Calculated properties

HfLaPd$_{6}$ in P4/mmm by r2SCAN => magnetic moment 0.00 μB/atom